First-principles data

compound  system  theory  lower limit for the imaginary reaction-coordinate frequency of the activated complex [1/cm]
OH-terminated α-cristobalite SiO₂(101) with 4.9 OH nm⁻² as single silanols  reaction O-ZrI3* + H2O → O-ZrI2(OH)* + HI (co-reactant's ligand exchange; following O-H* + ZrI4 → O-ZrI3* + HI; the grafted Zr is bonded to one O and one OH of the surface), slab area 1.63 nm² per cell  r2SCAN+rVV10  733